Computed values

Crystal & Symmetry & System & Functional & Remark & Result \\
\hline
monoclinic HfO2 & - & substitutional C on the O site next to substitutional Lu on the Hf site (C(O)–Lu(Hf)), charge +3, at a 3-fold site of O, C1 symmetry, local vibrational mode: the 3rd highest of 3, mostly of atoms other than the defect's C & RPBE at r2SCAN's lattice & its lab check passed, but had no case like this; the structure may be metastable in r2SCAN; may lie within the host's longitudinal optical band & harmonic wavenumber ν̃ 827 cm-1 \\
amorphous SiO2 slab bearing 4.1 OH per square nanometer of surface & - & band of the scissor of CH2 bonded to C and N (mixed with the antisymmetric deformation of CH3 bonded to C; the lower in wavenumber of 2 such; one mode per cell) at the reacting site before the step O-H* + O-Hf(NEtMe)3* → (O)2Hf(NEtMe)2* + HNEtMe (earlier: Hf(NEtMe)4 binds at O-H and loses NEtMe as HNEtMe), 1.5 nm² cell & rev-vdW-DF2 & such values missed their lab check in r2SCAN+rVV10; one small patch, and a learned potential made the glass & band position (harmonic approximation) 1420 cm-1 \\
clean, 2×1-reconstructed (001) face of silicon & - & band of the antisymmetric Ge-H stretch of GeH3 bonded to Si (2 modes per cell) at the reacting site after the step GeH4(g) → GeH3* + H* (at the two atoms of one dimer (bare Si and bare Si)), 2.4 nm² cell & rev-vdW-DF2 & the product may have lower forms & intensity-weighted average harmonic wavenumber 2058 cm-1 \\
beta-Si3N4 & P63/m & B on Si's site, charge -1, Cs symmetry, local vibrational mode: the highest of 3, mostly of atoms other than the defect's B, in a phonon gap & r²SCAN & its lab check passed, but had no case like this & harmonic wavenumber ν̃ 806 cm-1 \\
H-terminated Ge(111) & - & band of the rock of AsH2 bonded to Ge (one mode per cell) at the reacting site after the step AsH3(g) + H* → AsH2* + H2(g) (at a surface Ge atom), 1.2 nm² cell & rev-vdW-DF2 & the product may have lower forms & band position (harmonic approximation) 587 cm-1 \\